DFT results

With TASK, we obtain for O vacancy near the amorphous SiO$_{2}$/amorphous InGaZnO$_{4}$ interface (model 2) (z = 1.2 Å into amorphous InGaZnO$_{4}$, with z = 0 at interface 1) (remark: one site in one model; one charge is only metastable; the glass itself may hold the carrier; the defect moves or rebonds away from this site; a nearby site is lower; a lower structure may be missing; the same calculation in HSE06 missed its lab check) an ε(+2/+1) − E$_{VBM}$, a-InGaZnO$_{4}$ of 3.09 eV.